DFT results

[RPBE//rev-vdW-DF2] reaction Ir(Me-amd)(CO)2* → Ir(CO)2* + Me-amd* on Ir(111) precovered with 6.2 CH3 per nm², 1.61 nm² cell, Me-amd: N,N'-dimethylacetamidinate (remark: a lower path may have been missed; the saddle is mainly another motion than the bond's breaking): transition-state energy referenced to the vapour-phase reactant = 3.10 eV